DFT results

We ran HSE06 on Li2HfTaIrPtGa2 in R3m and found that its volume is 14.8 Å³/atom.
When TiOS in P2_13 is calculated with r2SCAN+U with the gap of HSE06, with independent particles, the film's extinction coefficient k at 365 nm is 1.00 and the film's refractive index n at 365 nm is 4.29.
When InNaTe2 in I4/mcm is calculated with r2SCAN+rVV10 with the gap of HSE06, with independent particles, the film's extinction coefficient k at 248 nm is 1.98 and the film's refractive index n at 248 nm is 2.70.
We ran r2SCAN on μ-Fe7W6 and found that its density is 14.42 g/cm³, its energy above competing phases is 129 meV/atom, its cohesive energy is 6.06 eV/atom and its states at Fermi level is 0.90 per eV per atom.
We ran r2SCAN on SbNOF8 in P1 and found that its net magnetic moment is 0.00 μB/atom.
When the (100) surface of Si11As4 in C2/m is calculated with r2SCAN, the surface energy is 0.92 J/m2.
We ran r2SCAN+rVV10 on Rh2Cs3Cl9 in P6_3/mmc and found that its volume is 27.9 Å³/atom.
We ran r2SCAN+rVV10 on HgAsP in I2_12_12_1 and found that its net magnetic moment is 0.00 μB/atom.
We ran phonons alone in r2SCAN, at 300 K on ZrTiC2 in R-3m and found that its mean free path of electrons at 300 K in r2SCAN is 18.5 nm.
When LaCrO3 in Pnma (temperature: 600) is calculated with Boltzmann equation in r2SCAN+U, the mean width of the phonons, as a share of their frequency, at 600 K by the Boltzmann equation in r2SCAN+U is 4.21 % and the share of the lattice thermal conductivity that is tunnelling between modes at 600 K by the Boltzmann equation in r2SCAN+U is 18.68 %.
We ran r2SCAN on TiNbB4 in P6/mmm and found that its phonon-limited resistivity at 300 K along the best direction in r2SCAN is 5.77 μΩ cm, its ratio of the highest to the lowest resistivity by direction in r2SCAN is 1.06, its phonon-limited resistivity at 77 K by Ziman's formula in r2SCAN is 0.27 μΩ cm, its rise of the phonon-limited resistivity with temperature at 300 K in r2SCAN is 0.504 % per K, its Drude lifetime of the electrons at 300 K in r2SCAN is 18.0 fs and its plasma energy in r2SCAN is 6.79 eV.
When ordered Mg0.75Zn0.25O in Pm-3m is calculated with r2SCAN+rVV10, the density is 4.49 g/cm³, the energy above competing phases is 17 meV/atom and the cohesive energy is 4.98 eV/atom.
We ran rev-vdW-DF2 on SnSb2Te4 in R-3m and found that its net magnetic moment is 0.00 μB/atom.
When Nb2Ti2Bi2SrO12 in P-4m2 is calculated with r2SCAN, the net magnetic moment is 0.00 μB/atom.
We ran r2SCAN on Ho2SrTe3 in P6_3/mmc and found that its density is 7.06 g/cm³ and its states at Fermi level is 0.291 per eV per atom.
We ran MPB, on r2SCAN with the gap of HSE06 on BeAl2SnO6 in Pnma and found that its shortest wavelength at which a waveguide's dispersion is anomalous is 539 nm.
We ran r2SCAN on Si26C27P in F-43m and found that its calculated band gap is 0.00 eV.
When the (101) surface of TaBO4 in I41/amd is calculated with r2SCAN, the surface energy is 1.00 J/m2.
When ordered In0.8Ga0.2N in Cmc2_1 is calculated with r2SCAN, the net magnetic moment is 0.00 μB/atom.
We ran r2SCAN on Co3Mn in Fm-3m and found that its formation energy is -0.10 eV/atom.
When KBeInSiS4 in C2 is calculated with HSE06, the calculated band gap is 2.84 eV.
We ran r2SCAN+rVV10 on the (111) surface of BiIn2Te in P4/mmm and found that its surface energy is 0.51 J/m2.
We ran r2SCAN with the gap of HSE06, with independent particles on AgCuO2 in C2/m (gap: HSE06, wavelength: 365, period: 100, width: 30, height: 150) and found that its film's refractive index n at 365 nm is 2.62 and its film's extinction coefficient k at 365 nm is 1.41.
When BeGeP2 in Pmc2_1 is calculated with r2SCAN, the density is 3.41 g/cm³, the energy above competing phases is 14 meV/atom and the cohesive energy is 3.94 eV/atom.
We ran r2SCAN on the (201) surface of TiIn2Se5 in C2/m (remark: perhaps lowered by a distortion) and found that its surface energy is 0.15 J/m2.
When DyCa4O5 in P6_3/mmc is calculated with r2SCAN, the density is 4.84 g/cm³ and the energy above competing phases is 43 meV/atom.
We ran r2SCAN+rVV10 on the (111) surface of Cs2RbAsTe3 in C2/c and found that its surface energy is 0.25 J/m2.
We ran r2SCAN on the (10-10) surface of ZnP2N4 in R-3 and found that its surface energy is 2.14 J/m2.
We ran HSE06 on MgGeB2O6 in R-3 and found that its calculated least direct gap is 6.81 eV, its calculated band gap with spin-orbit coupling is 6.65 eV, its density is 4.10 g/cm³ and its energy above competing phases is 19 meV/atom.
When SnPb5Te6 in P-3m1 is calculated with vdW-DF-cx, the density is 7.95 g/cm³.
We ran r2SCAN on MgCo2O4 (magnesium cobaltite) in Pnma and found that its lattice thermal conductivity in its best direction at 300 K by the Boltzmann equation in r2SCAN is 26.07 W/(m K) and its ratio of the lattice thermal conductivity to the linear expansion at 300 K in r2SCAN is 2.00 MW/m.
When O1-nickel dioxide in P-3m1 is calculated with r2SCAN+U+rVV10, the calculated least direct gap is 1.68 eV.